DFT results

1. MgO in Fm-3m, pair made of magnesium-site boron and magnesium-site titanium: r2SCAN (remark: B_Mg–Ti_Mg(-2) has rearranged away from the named sites; the host may rearrange around B_Mg–Ti_Mg(-2); some electrons of B_Mg–Ti_Mg(-2) may be the host's own; B_Mg–Ti_Mg can rearrange into a lower defect) transition level above valence band (-1/-2) 5.01 eV
2. ordered Hg0.25Cd0.75Te in P-43m, tellurium self-interstitial: HSE06 transition level above valence band (+2/+1) 0.25 eV, transition level below conduction band (+2/+1) 0.87 eV, transition level above valence band (+1/0) 0.30 eV, transition level below conduction band (+1/0) 0.82 eV
3. Ba(OH)I in Pnma, oxygen monovacancy: DD-RSH-CAM (remark: further charges may be stable) transition level above valence band (+2/0) 2.28 eV, transition level below conduction band (+2/0) 4.33 eV
4. La3MgAlS7 in P63, magnesium-site vanadium: r²SCAN with HSE06 band edges (remark: further charges may be stable) transition level above valence band (+2/+1) 0.47 eV, transition level below conduction band (+2/+1) 2.90 eV, transition level above valence band (+1/0) 1.34 eV, transition level below conduction band (+1/0) 2.03 eV
5. SnO in Pmn21, In on Sn's site: r²SCAN+rVV10 with HSE06 band edges (remark: further charges may be stable) transition level above valence band (0/-1) 0.92 eV, transition level below conduction band (0/-1) 1.16 eV
6. rutile (TiO2), oxygen monovacancy: HSE06 (remark: further charges may be stable) transition level above valence band (+2/+1) 3.12 eV, transition level below conduction band (+2/+1) 0.28 eV
7. alpha-V2O5, oxygen monovacancy, atomic position 4e: 0.25, 0.1, 0.49: r²SCAN+rVV10 with HSE06 band edges (remark: further charges may be stable) transition level above valence band (+2/+1) 2.47 eV, transition level below conduction band (+2/+1) 0.79 eV
8. Ba2LaTaO6 in C2/m, lanthanum-site zirconium: DD-RSH-CAM transition level above valence band (+1/0) 6.11 eV, transition level below conduction band (+1/0) 0.19 eV